Compound; Symmetry; Functional; Result
MgFePt2; P4/mmm; rVV10; net moment 0.87 μB per atom
YC3O6H3; R3m; DFT (r2SCAN); "lowest optical phonon at the zone centre (negative if imaginary) 140.7 cm⁻¹; mean electronic relative permittivity 2.959; long-wavelength refractive index (mean over directions) 1.720; birefringence (extraordinary less ordinary index) -0.012"
BeHgGeTe4; I-4; mBJ; mean electron mass 0.28 electron masses
Cs2PdH4; I4/mmm; hybrid DFT (HSE06); theoretical smallest direct gap 3.804 eV